Simulation summary

Task: estimate the DD-r2SCAN result for N on P's site next to a vacancy of P in zinc-blende InP (F-43m) (in its lowest form at each charge).
Answer: lowest principal elastic dipole moment at charge -1 and E_F = E_v (positive sign: defect expands the lattice) -25.8 eV, intermediate principal component of the defect elastic dipole in charge state -1, Fermi energy at the valence-band maximum, positive for a defect that expands the host -24.7 eV and largest principal value of the elastic dipole tensor in charge state -1 with the Fermi level at the VBM (positive for lattice expansion) -13.3 eV